Computed values

Within r²SCAN, tetragonal VAcO$_4$ (I4$_1$/amd, no. 141) is found to have a hole mass (in the ab plane) of 1.8 m_e and a hole mass (along c) of 2.6 m_e. orthorhombic SrSbSe$_3$ (P2$_1$2$_1$2$_1$, no. 19) was studied in r2SCAN+rVV10, where its mean Bader charge (Sr) equals 1.51 e, its mean Bader charge (Sb) equals 0.99 e and its mean Bader charge (Se) equals -0.83 e. Within r²SCAN, orthorhombic GaPtCuO$_4$ (Imma, no. 74) is found to have an elastic constant (C44) of 80.4 GPa, an elastic constant (C55) of 67.3 GPa and an elastic constant (C66) of 48.0 GPa. tetragonal SnPdTi$_2$ (I4/mmm, no. 139) was studied in r²SCAN, where its net magnetic moment equals 0.5 μB per atom. ordered Cs0.5Rb0.5CdSb (P-3m1, No. 164) was studied in r2SCAN+rVV10 shifted to the HSE06 gap, where its refractive index at long wavelengths equals 3.21, its electronic permittivity equals 10.3, its refractive index at 589 nm equals 3.41, its birefringence at long wavelengths equals 1.292, its birefringence at 589 nm equals 1.138 and its onset of direct absorption at 1 per μm equals 0.77 eV. Within r2SCAN shifted to the HSE06 gap, Mg3As2 (P42/nmc) is found to have a refractive index at 589 nm (across c) of 3.03 and a refractive index at 589 nm (along c) of 3.01. Within r2SCAN+SOC, tetragonal SnZnRb$_2$Te$_4$ (I$\bar{4}$2m, no. 121) is found to have a valence spin splitting of 0.00 meV, a conduction spin splitting of 3 meV and a conduction spin splitting coefficient α of 0.13 eV Å. Within r2SCAN+rVV10, monoclinic UGaI$_4$ (C2/m, no. 12) is found to have a formation energy of -0.9 eV per atom. orthorhombic CoZnGeO$_4$ (Cmcm, no. 63) was studied in r2SCAN+U, where its largest spin moment within a sphere equals 2.62 μB and its best other order less best altermagnet equals -4.4 meV per magnetic atom. orthorhombic PdCo$_3$Hf$_8$ (C222, no. 21) was studied in r²SCAN, where its formation energy equals -0.3 eV per atom. Within r2SCAN+U, monoclinic CrSnS$_2$O$_8$ (C2/m, no. 12) is found to have a mean Bader basin volume (Cr) of 10.3 Å³, a mean Bader basin volume (Sn) of 20.5 Å³, a mean Bader basin volume (S) of 3.6 Å³ and a mean Bader basin volume (O) of 15.2 Å³. monoclinic SnHfF$_6$ (C2/m, no. 12) was studied in r²SCAN, where its electron mass (along b) equals 0.85 m_e, its electron mass (along c) equals 0.88 m_e and its electron mass (normal to the bc plane) equals 1.1 m_e. orthorhombic CuPt$_5$Ni$_6$ (Immm, no. 71) was studied in r²SCAN, where its field gradient Vzz (Cu) equals 1.52 ×10²¹ V/m², its field gradient's asymmetry (Cu) equals 0.68, its quadrupole coupling size (Cu) equals 8.09 MHz and its highest NQR line (Cu) equals 4.35 MHz. In the lab, CaGe2O5 (phase not stated) shows a density of 4.86 g/cm³. Within r²SCAN, triclinic CaGe$_2$O$_5$ is found to have a shear modulus of 64.9 GPa, a Young's modulus of 168 GPa, a Poisson ratio of 0.29, a density of 4.85 g/cm³, a hydrostatic bulk modulus of 124 GPa and a universal anisotropy index of 2.4. Within r²SCAN, hexagonal AuScGe (P$\bar{6}$m2, no. 187) is found to have a reflectance (450 nm) of 53 %, a reflectance (550 nm) of 53 %, a reflectance (633 nm) of 52 % and a reflectance (650 nm) of 53 %. Within r2SCAN+rVV10, rhombohedral ZrPr$_3$Rb$_3$S$_8$ (R$\bar{3}$m, no. 166) is found to have a mean electron effective mass of 0.67 electron masses. Within r2SCAN+rVV10, Cs3CeSb2Te6 (C2/m) is found to have a volume of 40 Å³ per atom. cubic Bi$_4$GaIn$_3$ (P$\bar{4}$3m, no. 215) was studied in r2SCAN+rVV10, where its shear modulus equals 7.9 GPa, its Young's modulus equals 21.4 GPa, its Poisson ratio equals 0.35, its density equals 8.02 g/cm³, its hydrostatic bulk modulus equals 23.3 GPa and its universal anisotropy index equals 0.08. Within HSE06, orthorhombic NpCe$_2$BaN$_5$ (Immm, no. 71) is found to have a computed band gap of 0.5 eV. Within r²SCAN, tetragonal Cu$_4$CsSe$_3$ (P4/mmm, no. 123) is found to have a reflectance (450 nm) of 21 %, a reflectance (550 nm) of 23 %, a reflectance (633 nm) of 17 % and a reflectance (650 nm) of 17 %. Within r²SCAN, TiV2Se4 (C2/m) is found to have an elastic constant (C44) of 54.9 GPa, an elastic constant (C55) of 47.8 GPa, an elastic constant (C66) of 48.7 GPa, an elastic constant (C15) of -10.5 GPa, an elastic constant (C25) of 17.2 GPa and an elastic constant (C35) of 21.7 GPa. Within r²SCAN, tetragonal SnGa$_3$ (I4/mmm, no. 139) is found to have a reflectance (450 nm) of 89 %, a reflectance (550 nm) of 89 %, a reflectance (633 nm) of 87 % and a reflectance (650 nm) of 86 %. tetragonal ZnMg$_6$CaO$_8$ (P4/mmm, no. 123) was studied in r²SCAN, where its electron mass (in the ab plane) equals 0.37 m_e and its electron mass (along c) equals 0.34 m_e. Within r²SCAN, tetragonal BiIn$_2$Pd$_2$ (P4/mbm, no. 127) is found to have a unscreened plasma energy of free electrons of 5.99 eV, a least unscreened plasma energy over polarisations of 5.73 eV, a lowest plasmon of 10.74 eV, a plasmonic quality −ε1/ε2 at 633 nm of 0.58, a sunlight absorbed by an opaque piece of 28 % and a daylight through a 10 nm film of 18 %.